Within DFT (r2SCAN), orthorhombic ThBrF3 [Pnma, no. 62] is found to have a hole mass along the a-axis of 1.0 m_e and an effective hole mass parallel to b of 3.1 m_e.
monoclinic HgC4N2H4Br2 [C2/m, no. 12] was studied in r²SCAN+rVV10, where its hole effective mass mh* at 2° from [001] equals 0.50 m_e, its effective hole mass parallel to b equals 5.6 m_e and its hole effective mass at 2° from the a* axis equals 12 m_e.
monoclinic SbClF3 [Pm, no. 6] was studied in r²SCAN+rVV10, where its hole effective mass mh* at 12° from [001] equals 0.56 m_e, its effective hole mass parallel to b equals 7.5 m_e and its hole effective mass at 12° from the a* axis equals 9.3 m_e.
Within r²SCAN+rVV10, Cs3KCdCl6 [R-3c] is found to have an in-plane (ab) hole effective mass of 9.8 m_e and a c-axis hole effective mass of 13 m_e.
Within DFT (r2SCAN), monoclinic SrAgCuSe2 [C2/m, no. 12] is found to have an effective hole mass parallel to b of 0.21 m_e, a hole effective mass mh* at 6° from the (001) normal of 0.84 m_e and a mh* (6° from a) of 14 m_e.
orthorhombic Rb2NiS2 [Immm, no. 71] was studied in r²SCAN+rVV10, where its hole mass along the a-axis equals 1.3 m_e, its effective hole mass parallel to b equals 2.4 m_e and its c-axis hole effective mass equals 21 m_e.
Within DFT (r2SCAN), monoclinic Na2DyHoS4 [P2/m, no. 10] is found to have a hole mass along the a-axis of 0.75 m_e, an effective hole mass parallel to b of 0.76 m_e and an out-of-plane hole effective mass (⊥ ab) of 2.8 m_e.
Within DFT (r2SCAN), monoclinic Cu2MgSiSeS3 [Cm, no. 8] is found to have an effective hole mass parallel to b of 0.96 m_e, a hole effective mass mh* at 3° from [001] of 1.3 m_e and a hole effective mass at 3° from the a* axis of 1.6 m_e.
Within DFT (r2SCAN), CsNa2CrH6 [Pnnm] is found to have a c-axis hole effective mass of 49 m_e.
Within DFT (r2SCAN), tetragonal Pd2US4 [I41/a, no. 88] is found to have an in-plane (ab) hole effective mass of 14 m_e and a c-axis hole effective mass of 13 m_e.
Within r²SCAN+rVV10, orthorhombic Tl2GaBr3 [Immm, no. 71] is found to have a c-axis hole effective mass of 0.41 m_e, an effective hole mass parallel to b of 0.41 m_e and a hole mass along the a-axis of 0.45 m_e.
Within DFT (r2SCAN), monoclinic CaBiO3 [P21/c, no. 14] is found to have an effective hole mass parallel to b of 0.69 m_e and a hole mass along the a-axis of 1.1 m_e.